α-Al2O3 (R-3c), interstitial Fe, charge +3, 1 unpaired electron | r2SCAN meta-GGA | on-site force constant of Fe along the softest direction: 37.2 eV/Å² | on-site IFC of Fe (intermediate axis): 38.8 eV/Å² | largest eigenvalue of the on-site force-constant matrix of Fe: 46.0 eV/Å²
gaseous La(vinyl)Cl2, name: dichloro(vinyl)lanthanum | binary-encounter-Bethe (BEB) theory on G0W0 levels//ωB97X-D3(BJ) (remark: not checked against measurements) | k$_{ion}$ (Maxwellian electrons, k$_{BT}$ = 2 eV): 5.7e-16 m³/s | k$_{ion}$ (Maxwellian electrons, k$_{BT}$ = 3 eV): 4.7e-15 m³/s | k$_{ion}$ (Maxwellian electrons, k$_{BT}$ = 5 eV): 2.9e-14 m³/s | k$_{ion}$ (Maxwellian electrons, k$_{BT}$ = 10 eV): 1.4e-13 m³/s
Cl loss from SiCl$_{4}$* to give SiCl$_{3}$* and Cl* on the Si-terminated (111) facet of CoSi$_{2}$ already carrying 16.1 Si adatoms per nm², surface cell area 1.12 nm² | harmonic transition-state theory on r²SCAN+rVV10//rev-vdW-DF2 (remark: the same calculation in rev-vdW-DF2 missed its lab check on clean surfaces' barriers; may be too fast, as any rise to the separated fragments isn't counted) | log10 of the forward rate constant in s⁻¹ at 200 °C: 2.7 | log10 of the forward rate constant in s⁻¹ at 300 °C: 4.4 | log10 of the forward rate constant in s⁻¹ at 400 °C: 5.6 | common logarithm of the reaction probability per molecule striking the surface from the gas at 300 °C: -8.3
amorphous Ga-Zn-O with Ga:Zn = 5:1, O atom (bonded to 2 Ga and 1 Zn; 3.75 Å from the defect) at an O vacancy holding one H (charge -1; as H on metal; the missing O was bonded to 3 Ga; nearest metals Ga at 1.6 Å, Ga at 1.7 Å, Ga at 2.1 Å, Ga at 3.2 Å and Ga at 3.6 Å) | r2SCAN meta-GGA (remark: not checked against measurements; a learned potential made the glass; metals trap two of the electrons; without the cell's charged background, about 0.2 eV higher per unit of positive charge; with the core hole its sign may differ) | initial-state O 1s binding energy relative to the average for oxygen in the defect-free film: -0.19 eV | initial-state chemical shift of the O 1s XPS binding energy from the same atom's defect-free value: -0.09 eV